Computed values

[rVV10] zinc blende SiGe: computed smallest direct gap = 1.296 eV
[PBE] Zr3HfO8 (Pmm2, #25), +1% biaxial strain in the (010) plane: computed smallest direct gap = 4.200 eV